{"compound": "hydroxylated m-ZrO2(-111) slab with 4.5 bridge-bonded OH per nm² of surface", "system": "surface O atom (bonded to 2 Zr; accepting an H bond from N; 0.4 Å below the adsorbate-free surface's top heavy atom) beside reacted Ta(NMe2)5 (turned into C10H31N5Ta (with H from the slab, on O)), adsorption density 0.75 nm⁻²", "method": "PBEsol ΔSCF on r2SCAN+rVV10 geometries", "remark": "its lab check passed, but had no case like this; other products may be lower", "O 1s binding energy (referenced to the vacuum level of the adsorbate-free surface, calibrated to one measured line) [eV]": 533.84, "ΔEB(O 1s) relative to the substrate line [eV]": -0.99}
{"compound": "α-cristobalite SiO2(101) with 4.9 single silanols per nm²", "system": "O atom (in C8H19HfN2O2; bonded to C and Hf; one of 2 alike) of the adsorbed product of the step O-Hf(NEtMe)3* + AcOH → O-Hf(NEtMe)2(OAc)* + HNEtMe (earlier: Hf(NEtMe)4 binds at O-H and loses NEtMe as HNEtMe), coverage 0.61 per nm²", "method": "PBEsol ΔSCF on r2SCAN+rVV10 geometries", "remark": "its lab check passed, but had no case like this; the product may have lower forms", "O 1s binding energy (referenced to the vacuum level of the adsorbate-free surface, calibrated to one measured line) [eV]": 537.66, "ΔEB(O 1s) relative to the substrate line [eV]": -0.29}